Computed values

When the reaction OH* + Si(nBu)(OH)3 → C4H11O3Si* + H2O (Si(nBu)(OH)3 = butyltrihydroxysilane) on amorphous SiO2 with 4.1 OH/nm² (in-plane cell area 1.45 nm²) is calculated with r²SCAN+rVV10 (remark: one patch of a glass that a learned potential made; the reference surface relaxed to a lower form; the slab has a lower form), the lower bound on the imaginary frequency of the transition state is 784 cm-1.